Crystal  Symmetry  System  Method  Remark  Result
In-Ga-Zn oxide (amorphous, 1:3:2 metal atomic ratio)  -  O atom (neighbours Ga at 1.82 Å (which has 4 O), Zn at 1.94 Å (4 O), In at 2.08 Å (5 O)), melt-quench model no. 5, without defects, 1 eV smearing, energy calibration from the experimental ZnO peak position  r²SCAN with a full core hole  not checked against measurements; a learned potential made the glass  σ_peak of the O K-edge absorption (single peak) 1.18 Mb
Ge(100) 2×1 with each dimer OH-capped on one atom and H-capped on the other, the OH-capped atoms all on the same side of the row, and 3.1 Cl per nm² substituted for OH  -  reaction OH(surface) + 1/2 Cl2(g) → Cl(surface) + 1/2 O2(g) + 1/2 H2(g), periodic surface cell, 1.28 nm² in area  r²SCAN+rVV10  this method missed its lab check on metals  average reaction energy from zero to this coverage 0.92 eV
bare bixbyite In2O3(111)  -  Cl atom (bonded to Hf, and to In of the surface) of intact adsorbed HfCl4, coverage 0.56 per nm²  r²SCAN on r²SCAN+rVV10 geometries  partly dissociated, with a bond stretched by over 18%; at best metastable, as a reacted form is lower  ground-state QTAIM charge of Cl -0.70 e; net Bader charge of the core-ionized chlorine atom, core-hole charge included -0.01 e; Bader electron gain ΔN of the adsorbate in response to core ionization (overestimates the transferred charge) 0.23
wurtzite AlN  P6₃mc, No. 186  Pd substitutional on Al (Pd_Al), charge +1, spin 1, about C3v symmetry, nucleus: N with 3 Al at 1.88 to 1.91 Å and 1 Pd at 2.04 Å, 2.04 Å from the atom with the most spin, mean of 3 alike  DD-PBE0 on HSE06 geometries  -  ¹⁴N Fermi contact hyperfine constant 9.24 MHz; ¹⁴N dipolar HFCC A_dip (A∥ = A_iso + 2A_dip) 6.84 MHz; ¹⁴N nuclear quadrupole coupling constant 3.29 MHz; local spin population from Voronoi analysis 0.337 electrons
zinc-blende CdTe  -  Ge substitutional on Cd (Ge_Cd), ground-state structure at each charge state q  DD-r²SCAN  not checked against measurements  relaxation volume (charge state +1, electron reservoir at the VBM) 3.3 Å^3; V_rel (q = +1, E_F = CBM) 16.7 Å^3; strain derivative of the defect formation energy, dE_f/dε, for biaxial tension in the (001) plane, q = +1, E_F at the VBM -6 meV/%; dE_f/dε (uniaxial stress ∥ [110], tensile ε > 0, q = +1, E_F = E_VBM) -3 meV/%
amorphous Ga-Zn oxide (Ga:Zn = 1:5)  -  Zn atom (bonded to 3 O; to 4 O without the defect; 2.48 Å from the defect) at an O vacancy (charge 0; the missing O was bonded to 2 Ga and 1 Zn; nearest metals Ga at 1.6 Å, Ga at 1.8 Å, Zn at 2.5 Å, Zn at 3.0 Å and Zn at 3.4 Å)  DFT (r2SCAN)  such values missed their lab check; a learned potential made the glass  ⁶⁷Zn quadrupolar coupling constant C_Q 44.2 MHz; quadrupole asymmetry parameter η 0.56
hydroxylated α-Al₂O₃(0001) slab carrying 15.3 bridging OH groups per square nanometer of surface  -  Al atom (in CH3AlClO3; bonded to O and Cl, and to 3 O of the surface) of the adsorbed product of the step O-AlMeCl* + O3 → O-AlCl(OOOMe)* (earlier: AlMe2Cl monomer binds at O-H and loses Me as CH4), surface coverage 0.73 nm⁻²  PBEsol ΔSCF on r²SCAN+rVV10 geometries  its lab check passed, but had no case like this; the product may have lower forms  XPS chemical shift of Al 2p3/2 from the substrate component 0.92 eV
antiparallel (AP) GaSe-type InS on SnSe₂, stacked AbC BaaB from bottom to top  -  anion positions in capital letters, lowest plane first, strained to remove the lattice mismatch  DFT (LDA)  not checked against measurements  VB edge position relative to E_vac on the upper side -6.214 eV; CBM vs. vacuum (top surface) -5.548 eV
4H-SiC(11̄00)/SiO₂ interface structure  -  O atom (bonded to 2 Si at 1.60 to 1.61 Å with an angle of 155°; 5.3 Å from the defect's centre; 6.1 Å into the amorphous SiO2 from the other interface) at an O vacancy (charge +1; spin moment 1 μB; 4.6 Å into the amorphous SiO2 from the interface) in a stack  PBEsol ΔSCF on HSE06 geometries  atoms' shifts narrowly missed their lab check; one small model of the interface; atoms move off their sites  contribution of initial-state effects to the oxygen 1s XPS shift compared with the same atom without the defect 0.14 eV; O 1s chemical shift due to final-state effects, relative to the same atom in the defect-free system 0.00 eV
β-Si₃N₄(101̄0) surface bearing 4.5 NH₂ and 4.5 NH per nm², with 4.5 HCl per nm² adsorbed  -  removal of one surface atom as NH3(g), periodic surface cell, 1.32 nm² in area  r²SCAN+rVV10  not checked against measurements; an upper bound  energy of removal at the most favourable site found, using surface ligands where any are needed 1.54 eV
grain boundary diffusion of Be along the Σ5 (310)[001] symmetric tilt grain boundary in fcc Rh  -  -  RPBE  the same calculation in r2SCAN missed its lab check  activation energy Q for diffusion parallel to [001], incl. any defect formation 1.41 eV; activation energy Q for diffusion parallel to [13̄0], incl. any defect formation 1.49 eV; activation energy in the easiest direction minus the bulk value -1.37 eV; activation energy of the triple product sδD_gb minus that of bulk diffusion (easiest direction) -2.25 eV
Sb₂Te₃  -  tellurium recoil atom, tetradymite structure, primary knock-on atom coordinated by 3 Sb, 140-atom simulation cell at 0 K with the r2SCAN+rVV10 lattice, recoil roughly antiparallel to one bond (about 3° off), 86° from the nearest bond direction, 122° from [0001], straight-line path passing 1.2 Å from the Te atom 3.7 Å ahead  r²SCAN molecular dynamics  not checked against measurements  total formation energy of the relaxed defects left by a recoil of 11.9 eV 3.27 eV
HCOOH adsorbed on hydroxylated rutile SnO2(110), with 4.7 terminal OH and 4.7 bridging OH per nm²  -  coverage 0.78 per nm², intact  r²SCAN+rVV10  -  surface deformation energy 0.54 eV; molecular deformation energy on adsorption 0.30 eV; interaction term of the adsorption energy, with adsorbate and surface in their deformed geometries -1.61 eV; nonlocal correlation contribution to the adsorption energy (dispersion) -0.15 eV; change in zero-point energy upon adsorption 0.01 eV; highest adsorbate harmonic frequency 3024 1/cm
gaseous SiFCl2  -  name: dichlorofluorosilyl radical  binary-encounter-Bethe (BEB) theory on G0W0 levels//ωB97X-D3(BJ)  this method missed its lab check  total electron ionization (EI) cross-section maximum 10.2 Å²
cubic AlAs  -  missing As atom (V_As), total spin moment of 0 μB in the +3 charge state and 1 μB in the +2 charge state  HISS + one-dimensional multiphonon theory with HSE06 coupling  one charge is never the lowest (negative U); other routes probably dominate; such values missed their lab check badly, and real capture can be far faster  hole capture cross-section σ_p at 300 K via direct multiphonon emission, defect charge q = +2 before capture 1.1e-21 cm²
monoclinic HfO₂  P2₁/c, No. 14  In-Al pair (In_Hf–Al_Hf), charge -1, spin 1/2, about C1 symmetry, nucleus: Hf with 7 O at 2.07 to 2.21 Å, 3.13 Å from the atom with the most spin  PBEsol on HSE06 geometries  this charge is never the stable one; the isotropic part lacks core polarization  isotropic hyperfine coupling constant of ¹⁷⁷Hf -7.48 MHz; axial part (A∥ − A_iso)/2 of the ¹⁷⁷Hf hyperfine tensor -0.29 MHz